First-principles data

| crystal | symmetry | system | functional | calculated minimum vertical band gap [eV] |
|---|---|---|---|---|
| AlIn₄P₄As(100) slab | I4̄m2, #119 | 8.3 Å slab | HSE03 | 1.788 |